Calculated properties

We ran HSE06 ΔSCF on r²SCAN+rVV10 geometries on an O atom (bonded to O and Si of the surface) of adsorbed atomic O on F-terminated α-cristobalite SiO2(101) (4.9 F/nm²) (surface coverage 0.61 nm⁻²) (remark: its lab check passed, but had no case like this; a bond of the surface opens; less sure, as electrons probably drifted into a level that the hole pulls down) and found that its EB(O 1s) (adsorbate-free surface E_vac = 0, calibrated to one experimental line) is 540.31 eV and its ΔEB(O 1s) relative to the substrate line is 1.34 eV.